Simulation summary

α-Ga<sub>4</sub>GeO<sub>8</sub> (space group C2/m, No. 12); HSE06; calculated widest gap near the Fermi level: 4.253 eV; calculated gap between filled and empty levels: 4.253 eV
La<sub>3</sub>Bi<sub>2</sub>S (space group P-3m1, No. 164), Se atom occupying a S lattice site, 1 in 4; r2SCAN; lattice constant a: 4.548 Å; lattice constant c: 11.11 Å; mean distance from the doped site to its 6 nearest neighbours: 3.126 Å; change in volume per atom: 0.914 %
Ga<sub>5</sub>NPAs<sub>3</sub> (space group Cm, No. 8); r2SCAN; calculated band gap: 0.26 eV
ordered Sn<sub>0.1875</sub>Ge<sub>0.8125</sub> (space group Cm, No. 8); r2SCAN; lattice constant a: 7.149 Å; lattice constant b: 4.128 Å; lattice constant c: 27.33 Å
(110)-oriented Rh<sub>8</sub>Cu surface (space group I4/mmm, No. 139), 11.3 Å film; BEEF-vdW; density of states within about 0.2 eV of the Fermi level: 1.732 states/eV per atom
In<sub>5</sub>AlP<sub>5</sub>Sb (space group P3m1, No. 156), Si atom occupying a P lattice site (site 2 of 5), 1 in 15; r2SCAN; lattice constant a: 4.188 Å; lattice constant c: 20.78 Å; mean distance from the doped site to its 4 nearest neighbours: 2.521 Å; change in volume per atom: 0.042 %
(11-20)-oriented Fe<sub>5</sub>Si surface (space group P-3m1, No. 164), 7.9 Å film; HSE06; net magnetic moment: 2.33 μB per atom
UAs<sub>2</sub> (space group P4/nmm, No. 129); LDA; density of states within about 0.2 eV of the Fermi level: 1.870 states/eV per atom; spin polarisation near the Fermi level: 74.46 %; largest spin moment on one atom: 1.164 μB [measured: ordered moment 1.6 μB (for U, 4.2 K)]
IrCo<sub>3</sub>Si<sub>2</sub> (space group Pmc2<sub>1</sub>, No. 26), neutral antisite Si on the Ir sublattice, 24-atom cell; HSE06; density of states within about 0.4 eV of the Fermi level: 0.216 states/eV per atom; spin polarisation near the Fermi level: 11.82 %; net spin moment of the cell: 12.25 μB; largest spin moment on one atom: 1.693 μB
AgAu<sub>2</sub>VSe<sub>4</sub> (space group P-42m, No. 111); SCAN+rVV10; mean electron effective mass: 1.53 electron masses
TbNi2P2 (space group I4/mmm); PBEsol+SOC; density of states within about 0.2 eV of the Fermi level: 1.775 states/eV per atom; largest spin moment on one atom: 5.683 μB; largest orbital moment on one atom, in size: 1.780 μB
Sc<sub>2</sub>Ir<sub>5</sub>P<sub>2</sub> (space group P4/mmm, No. 123), Au atom occupying an Ir lattice site (14-fold site), 1 in 20; r2SCAN; density of states within about 0.4 eV of the Fermi level: 0.294 states/eV per atom
HfZrTaSe<sub>6</sub>, neutral antisite Ta on the Hf sublattice in a sheet, 36-atom cell; PBEsol; work function: 5.09 eV
Cs<sub>2</sub>KCr<sub>3</sub>Te<sub>6</sub> (space group C2/m, No. 12); WC; calculated band gap: 0.41 eV
CaZr<sub>2</sub>TeO<sub>8</sub> (space group Cmmm, No. 65), Cl atom occupying an O lattice site (next to 1 Ca, 1 Te and 1 Zr), 1 in 16; r2SCAN+D3(BJ); substitution energy: 2.86 eV
LaAg2Al3 (space group P6/mmm), neutral Ag vacancy, 36-atom cell, from the pure elements; r2SCAN+SOC (remark: doubtful: it includes the strain energy of another functional's geometry); formation energy: 0.71 eV